When Cr_Nb in NbSi₂ in P6₂22 (chemical-potential range limited by precipitation of the pure elements or by vacancies forming spontaneously, without other compounds as competing phases) is calculated with PBEsol on r2SCAN geometries (remark: not checked against measurements), the dissolution energy of Cr from bulk Cr (Nb-rich) is 1.29 eV and the dissolution energy of Cr from bulk Cr (Si-rich) is -0.69 eV.
We ran RPBE on interstitial S in Co in P63/mmc (ferromagnetic, most stable site, S next to 7 Co, S taken from S2 gas) (remark: not checked against measurements) and found that its E_sol (no ZPE) is 2.00 eV and its E_sol (with ZPE) is 2.05 eV.
We ran PBEsol on r2SCAN geometries on Cuᵢ in ZrSi₂ in Cmcm (remark: not checked against measurements) and found that its Cu defect formation energy (reference: elemental bulk Cu) is 0.63 eV.
We ran r2SCAN on Fe_Si in WSi₂ in I4/mmm (chemical-potential range limited by precipitation of the pure elements or by vacancies forming spontaneously, without other compounds as competing phases) (remark: not checked against measurements; may not be converged with the cell's size) and found that its dissolution energy of Fe from bulk Fe (W-rich) is 1.13 eV and its dissolution energy of Fe from bulk Fe (Si-rich) is 1.60 eV.
We ran r2SCAN on the bound Br–vacancy pair, with the vacancy on the Ti site, in Al₃Ti in I4/mmm (3 Ti and 9 Al around Br, one Al hop giving V_Al + Al_Ti, vacancy E_f included, Br uptake from HBr with H₂ evolution, removed Ti relative to its elemental phase) (remark: not checked against measurements) and found that its E_sol (no ZPE) is 4.38 eV and its E_sol (with ZPE) is 4.38 eV.
We ran r2SCAN on the bound Cl–vacancy pair, with the vacancy on the Si site, in TiSi₂ in Cmcm (most favorable of the nonequivalent Si sites, Cl surrounded by 4 Ti and 8 Si, counting the cost of creating the vacancy, chemical potentials of Cl from gaseous Cl₂ and of Si from its elemental phase) (remark: not checked against measurements) and found that its E_sol (no ZPE) is 2.26 eV and its E_sol (with ZPE) is 2.28 eV.
When Ir interstitial in a-Nb₂O₅ (charge q = +3, E_F − E_VBM = E_g/2, mean of the per-cell minimum-energy sites) is calculated with r2SCAN (remark: not checked against measurements; a learned potential made the glass; the glass settled further in some cells), the solution energy with respect to elemental bulk Ir is 0.48 eV and the formation energy with μ_Ir set to the energy of an isolated Ir atom is -6.63 eV.
We ran r2SCAN on Ag_Ni in Ni₂Si in Pnma (most favorable crystallographically distinct site, rich conditions limited only by the pure elements or spontaneous vacancies, no other intermetallics or compounds included) (remark: not checked against measurements) and found that its dissolution energy of Ag from bulk Ag (Ni-rich) is 2.07 eV and its dissolution energy of Ag from bulk Ag (Si-rich) is 1.28 eV.